Simulation summary

calcium magnesium bismuth arsenide CaMg2BiAs [P3m1] / PBEsol / bulk modulus K: 45 GPa
Cr2Fe [Cmcm] / MACE-MPA-0 (machine-learned potential) / bulk modulus K: 162 GPa
Sc-Au-Rh compound Sc3Au2Rh [P4/mmm] / SevenNet-0 (machine-learned potential) / bulk modulus K: 113 GPa
magnesium cadmium zinc selenide Mg2CdZnSe4 [I-42m] / HSE06 / bulk modulus K: 52 GPa
Ge5SSe2Te2 [Cm] / PBEsol / bulk modulus K: 46 GPa
Ba2HgTe2F2 [P-4m2] / PBEsol / bulk modulus K: 42 GPa
Ba-Sc-Zn compound BaScZn [P4/mmm] / PET-MAD-S 1.6 (machine-learned potential) / bulk modulus K: 32 GPa
Mg-Zr-Cu-Ag compound MgZrCuAg [F-43m] / PBEsol / bulk modulus K: 107 GPa
indium gallium nitride In3Ga2N5 [Imm2] / PBEsol / bulk modulus K: 153 GPa
AgZn2GaTe4 [I-42m] / MACE-MPA-0 (machine-learned potential) / bulk modulus K: 41 GPa
Zr-Ti-Al compound ZrTiAl6 [P4/mmm] / MACE-MPA-0 (machine-learned potential) / bulk modulus K: 111 GPa
NbSi2C3 [Imm2] / PBEsol / bulk modulus K: 206 GPa
Ti2ZnGe [P4/mmm] / PET-MAD-S 1.6 (machine-learned potential) / bulk modulus K: 123 GPa
rubidium cesium palladium carbide RbCsPdC2 [P3m1] / PET-OMAD-S (machine-learned potential) / bulk modulus K: 32 GPa
Ca2PBr [R-3m], using the Ca2PI cell parameters / LDA / bulk modulus K: 28 GPa
Zn2SiS4 [Fd-3m] / BEEF-vdW / bulk modulus K: 81 GPa
MnCu5 [Cmmm] / PBEsol / bulk modulus K: 156 GPa
magnesium silver gallium selenide Mg2AgGaSe4 [I-42m] / PBEsol / bulk modulus K: 53 GPa
K2SnHfTeSe3 [Pm] / PBEsol / bulk modulus K: 33 GPa
ZnC4H4Se2S2 [C2] / PBEsol / bulk modulus K: 17 GPa
calcium yttrium silver germanide CaYAg2Ge2 [P-3m1] / PBEsol / bulk modulus K: 67 GPa
barium strontium palladium arsenide BaSrPd2As2 [P-3m1] / HSE06 / bulk modulus K: 67 GPa
AgZnPO4 [I-4] / PBEsol / bulk modulus K: 57 GPa
AuCuIn2Te4 [I-42m] / PET-OMAD-S+D3(BJ) (machine-learned potential) / bulk modulus K: 55 GPa